thallium-doped 4H-SiC (P6_3mc) containing 3.0×10²¹ cm⁻³ of substitutional Tl_C (6.25% of that sublattice), periodic neutral impurity centers of 3m symmetry, hexagonal site with a first shell of 4 Si, pristine r2SCAN lattice vectors, non-SOC calculation
functional: DFT-r2SCAN
remark: not checked against measurements; the structure may be peculiar to so small a cell; another form is close in energy, and other methods may prefer it
theoretical average energy of the Tl p in-gap band measured from the valence-band maximum: 2.03 eV
theoretical Tl p gap-state band bottom, measured from the valence-band maximum: 1.39 eV
theoretical top of the in-gap Tl p band, measured from the valence band maximum: 2.68 eV
occupation of the in-gap Tl p state: 80 %
Tl site projection of the Tl p impurity level in the gap: 32 %